Computed values

At the SevenNet-l3i5 (machine-learned potential) level, Y2CuAl3 in P6_3/mmc shows an elastic stiffness c44 of 29.96 GPa, a polycrystalline Poisson's ratio ν (Hill average) of 0.316, a polycrystalline longitudinal elastic wave velocity vl of 5.017 km s⁻¹, a polycrystalline transverse sound velocity of 2.604 km s⁻¹ and a θD from elastic constants of 322.5 K.
According to PET-MAD-S 1.6 (machine-learned potential), VPd3Cu2 in P4/mmm has an elastic stiffness c44 of 96.46 GPa, a polycrystalline Poisson's ratio ν (Hill average) of 0.307, a polycrystalline longitudinal elastic wave velocity vl of 4.892 km s⁻¹, a polycrystalline transverse sound velocity of 2.581 km s⁻¹ and a θD from elastic constants of 360.6 K.
At the PET-OMat-S (machine-learned potential) level, LaAg2Zn in R-3m shows an elastic stiffness c44 of 16.64 GPa, a polycrystalline Poisson's ratio ν (Hill average) of 0.370, a polycrystalline longitudinal elastic wave velocity vl of 3.293 km s⁻¹, a polycrystalline transverse sound velocity of 1.495 km s⁻¹ and a θD from elastic constants of 176.3 K.
According to EAM (force field), W2Mo5 in I4/mmm has an elastic stiffness c44 of 123.6 GPa, a polycrystalline Poisson's ratio ν (Hill average) of 0.301, a polycrystalline longitudinal elastic wave velocity vl of 6.013 km s⁻¹, a polycrystalline transverse sound velocity of 3.211 km s⁻¹ and a θD from elastic constants of 425.7 K.
At the PET-MAD-S 1.6 (machine-learned potential) level, Fr2TaOCl5 in I4mm shows an elastic stiffness c44 of 7.62 GPa, a polycrystalline Poisson's ratio ν (Hill average) of 0.298, a polycrystalline longitudinal elastic wave velocity vl of 2.225 km s⁻¹, a polycrystalline transverse sound velocity of 1.194 km s⁻¹ and a θD from elastic constants of 127.5 K.
According to MACE-MPA-0 (machine-learned potential), V7Co6 in R-3m has an elastic stiffness c44 of 62.97 GPa, a polycrystalline Poisson's ratio ν (Hill average) of 0.317, a polycrystalline longitudinal elastic wave velocity vl of 6.197 km s⁻¹, a polycrystalline transverse sound velocity of 3.207 km s⁻¹ and a θD from elastic constants of 467.9 K.
At the MACE-MPA-0 (machine-learned potential) level, Co2Pt3 in I4/mmm shows an elastic stiffness c44 of 120.2 GPa, a polycrystalline Poisson's ratio ν (Hill average) of 0.315, a polycrystalline longitudinal elastic wave velocity vl of 4.804 km s⁻¹, a polycrystalline transverse sound velocity of 2.495 km s⁻¹ and a θD from elastic constants of 345.0 K.
According to BEEF-vdW, AgTlS2 in I-42d has an elastic stiffness c44 of 17.50 GPa, a polycrystalline Poisson's ratio ν (Hill average) of 0.369, a polycrystalline longitudinal elastic wave velocity vl of 3.159 km s⁻¹, a polycrystalline transverse sound velocity of 1.438 km s⁻¹ and a θD from elastic constants of 160.2 K.
At the SevenNet-0 (machine-learned potential) level, Mg2Pd3Sn3 in P6_3/mcm shows an elastic stiffness c44 of 13.23 GPa, a polycrystalline Poisson's ratio ν (Hill average) of 0.396, a polycrystalline longitudinal elastic wave velocity vl of 3.852 km s⁻¹, a polycrystalline transverse sound velocity of 1.601 km s⁻¹ and a θD from elastic constants of 198.6 K.
According to SevenNet-l3i5 (machine-learned potential), Hf3N in P6_322 has an elastic stiffness c44 of 59.47 GPa, a polycrystalline Poisson's ratio ν (Hill average) of 0.313, a polycrystalline longitudinal elastic wave velocity vl of 3.958 km s⁻¹, a polycrystalline transverse sound velocity of 2.066 km s⁻¹ and a θD from elastic constants of 265.6 K.
At the GGA-PBEsol level, NaTaN2 in I-42d shows an elastic stiffness c44 of 44.65 GPa, a polycrystalline Poisson's ratio ν (Hill average) of 0.280, a polycrystalline longitudinal elastic wave velocity vl of 4.336 km s⁻¹, a polycrystalline transverse sound velocity of 2.396 km s⁻¹ and a θD from elastic constants of 318.2 K.
According to PET-OMat-S (machine-learned potential), LaIr2GaGe in P4/nmm has an elastic stiffness c44 of 45.26 GPa, a polycrystalline Poisson's ratio ν (Hill average) of 0.366, a polycrystalline longitudinal elastic wave velocity vl of 4.096 km s⁻¹, a polycrystalline transverse sound velocity of 1.884 km s⁻¹ and a θD from elastic constants of 236.5 K.
According to MACE-MPA-0 (machine-learned potential), Zr4CuC2N in R-3m has an elastic stiffness c44 of 80.50 GPa, a polycrystalline Poisson's ratio ν (Hill average) of 0.257, a polycrystalline longitudinal elastic wave velocity vl of 6.441 km s⁻¹, a polycrystalline transverse sound velocity of 3.682 km s⁻¹ and a θD from elastic constants of 502.0 K.
According to PET-OMat-S (machine-learned potential), VRhNiZn in P4mm has an elastic stiffness c44 of 101.2 GPa, a polycrystalline Poisson's ratio ν (Hill average) of 0.351, a polycrystalline longitudinal elastic wave velocity vl of 5.243 km s⁻¹, a polycrystalline transverse sound velocity of 2.511 km s⁻¹ and a θD from elastic constants of 357.6 K.
According to PET-OMat-S (machine-learned potential), Ag3Ga2AlSe6 in I-4 has an elastic stiffness c44 of 22.69 GPa and a polycrystalline Poisson's ratio ν (Hill average) of 0.348.
At the PET-OMAD-S (machine-learned potential) level, RhPdGa in I4mm shows an elastic stiffness c44 of 87.21 GPa, a polycrystalline Poisson's ratio ν (Hill average) of 0.347, a polycrystalline longitudinal elastic wave velocity vl of 4.967 km s⁻¹, a polycrystalline transverse sound velocity of 2.403 km s⁻¹ and a θD from elastic constants of 334.8 K.
According to PET-OMAD-S (machine-learned potential), TiV2 in P6_3/mmc has an elastic stiffness c44 of 14.93 GPa, a polycrystalline Poisson's ratio ν (Hill average) of 0.416, a polycrystalline longitudinal elastic wave velocity vl of 5.543 km s⁻¹, a polycrystalline transverse sound velocity of 2.105 km s⁻¹ and a θD from elastic constants of 293.0 K.
According to MACE-MPA-0 (machine-learned potential), WRu2 in I41/amd has an elastic stiffness c44 of 132.9 GPa, a polycrystalline Poisson's ratio ν (Hill average) of 0.314, a polycrystalline longitudinal elastic wave velocity vl of 5.831 km s⁻¹, a polycrystalline transverse sound velocity of 3.034 km s⁻¹ and a θD from elastic constants of 412.3 K.
According to PET-MAD-S 1.6 (machine-learned potential), CdZn4SSe4 in I-4m2 has an elastic stiffness c44 of 34.34 GPa, a polycrystalline Poisson's ratio ν (Hill average) of 0.310, a polycrystalline longitudinal elastic wave velocity vl of 4.298 km s⁻¹, a polycrystalline transverse sound velocity of 2.255 km s⁻¹ and a θD from elastic constants of 263.4 K.
At the GGA-PBEsol level, HfIrCoAl in I-4m2 shows an elastic stiffness c44 of 105.1 GPa, a highest spin moment of any atom of 0.932 μ_B, a polycrystalline Poisson's ratio ν (Hill average) of 0.325, a polycrystalline longitudinal elastic wave velocity vl of 4.915 km s⁻¹, a polycrystalline transverse sound velocity of 2.505 km s⁻¹ and a θD from elastic constants of 342.5 K.
At the PET-OMat-S (machine-learned potential) level, Y4TeSe2 in R-3m shows an elastic stiffness c44 of 43.48 GPa and a polycrystalline Poisson's ratio ν (Hill average) of 0.281.
According to PET-OMat-S (machine-learned potential), Rh2Co3 in P-6m2 has an elastic stiffness c44 of 82.36 GPa and a polycrystalline Poisson's ratio ν (Hill average) of 0.284.
At the PET-OMat-S (machine-learned potential) level, LaYGa2 in P4/mmm shows an elastic stiffness c44 of 44.62 GPa, a polycrystalline Poisson's ratio ν (Hill average) of 0.313, a polycrystalline longitudinal elastic wave velocity vl of 3.854 km s⁻¹, a polycrystalline transverse sound velocity of 2.010 km s⁻¹ and a θD from elastic constants of 229.7 K.
At the GGA-PBEsol level, LiFeHfTiO6 in R3 shows an elastic stiffness c44 of 42.31 GPa, a maximum phonon frequency at Γ (simulation cell) of 703.0 1/cm, a highest spin moment of any atom of 3.810 μ_B, a ΔE_mix vs. R3 LiFeTi2O6 and R3 LiFeHf2O6 of -0.104 meV atom⁻¹, a polycrystalline Poisson's ratio ν (Hill average) of 0.323 and a polycrystalline longitudinal elastic wave velocity vl of 6.012 km s⁻¹.
According to PET-OMAD-S (machine-learned potential), AgCd2GaS4 in I-42m has an elastic stiffness c44 of 26.74 GPa, a polycrystalline Poisson's ratio ν (Hill average) of 0.360, a polycrystalline longitudinal elastic wave velocity vl of 4.306 km s⁻¹, a polycrystalline transverse sound velocity of 2.012 km s⁻¹ and a θD from elastic constants of 237.8 K.
According to MACE-MPA-0 (machine-learned potential), V3Ru2 in P4/mmm has an elastic stiffness c44 of 97.28 GPa, a polycrystalline Poisson's ratio ν (Hill average) of 0.341, a polycrystalline longitudinal elastic wave velocity vl of 6.285 km s⁻¹, a polycrystalline transverse sound velocity of 3.087 km s⁻¹ and a θD from elastic constants of 432.8 K.
At the MACE-MPA-0 (machine-learned potential) level, AgBi3Te4 in I4/mmm shows an elastic stiffness c44 of 6.41 GPa, a maximum phonon frequency at Γ (simulation cell) of 96.89 1/cm, a polycrystalline Poisson's ratio ν (Hill average) of 0.343, a polycrystalline longitudinal elastic wave velocity vl of 2.673 km s⁻¹, a polycrystalline transverse sound velocity of 1.307 km s⁻¹ and a θD from elastic constants of 136.7 K.
According to GGA-PBEsol, FeCoPt6 in Fm-3m has an elastic stiffness c44 of 124.5 GPa, a highest spin moment of any atom of 3.199 μ_B, a polycrystalline Poisson's ratio ν (Hill average) of 0.330, a polycrystalline longitudinal elastic wave velocity vl of 4.567 km s⁻¹, a polycrystalline transverse sound velocity of 2.302 km s⁻¹ and a θD from elastic constants of 317.4 K.
At the PET-OMat-S (machine-learned potential) level, LaGa2Ge2 in P-3m1 shows an elastic stiffness c44 of 41.53 GPa, a polycrystalline Poisson's ratio ν (Hill average) of 0.265, a polycrystalline longitudinal elastic wave velocity vl of 4.145 km s⁻¹, a polycrystalline transverse sound velocity of 2.342 km s⁻¹ and a θD from elastic constants of 271.4 K.
At the PET-MAD-S 1.6 (machine-learned potential) level, Zr2Pt2AlBi in I-42d shows an elastic stiffness c44 of 46.28 GPa, a polycrystalline Poisson's ratio ν (Hill average) of 0.340, a polycrystalline longitudinal elastic wave velocity vl of 4.301 km s⁻¹, a polycrystalline transverse sound velocity of 2.117 km s⁻¹ and a θD from elastic constants of 254.6 K.
According to MACE-MPA-0 (machine-learned potential), LaIr2Ge in I4_1/amd has an elastic stiffness c44 of 35.74 GPa and a polycrystalline Poisson's ratio ν (Hill average) of 0.361.
According to r²SCAN, Rb2PdH4 in I4/mmm has an elastic stiffness c44 of 6.74 GPa, a polycrystalline Poisson's ratio ν (Hill average) of 0.298, a polycrystalline longitudinal elastic wave velocity vl of 2.724 km s⁻¹, a polycrystalline transverse sound velocity of 1.461 km s⁻¹ and a θD from elastic constants of 175.3 K.